DFT results

crystal  case  method  remark  result
a-In-Zn-O (cation ratio In:Zn = 1:5)  O atom (neighbours Zn at 1.89 Å (which has 3 O), Zn at 1.94 Å (4 O), Zn at 1.98 Å (4 O), Zn at 2.00 Å (4 O); 3.04 Å from the defect) at an O vacancy (charge +2; the missing O was bonded to 1 In and 3 Zn; nearest metals Zn at 2.4 Å, Zn at 2.5 Å, Zn at 2.7 Å, Zn at 3.1 Å and In at 3.1 Å), 1 eV broadening, energies calibrated against the measured ZnO peak  r²SCAN with half a core hole  not checked against measurements; a learned potential made the glass; includes a lasting rearrangement of the glass  O K-edge absorption cross section at the 1st of 2 peaks 0.65 Mb; cross section at the 2nd of 2 maxima in the O K-edge NEXAFS 1.31 Mb
amorphous SiO2 with 4.1 F per nm²  C atom (in C8H24MoN4; bonded to 3 H and N; one of 8 alike) of reacted Mo(NMe2)4 (inserted into a surface Si-O bond), coverage 0.69 per nm²  HSE06 ΔSCF on r²SCAN+rVV10 geometries  not checked against measurements; one small patch, and a learned potential made the glass; the surface is metastable, as it has a lower form; other products may be lower  C 1s CLS relative to C bonded to 3 H and one N in free tetrakis(dimethylamido)molybdenum -0.01 eV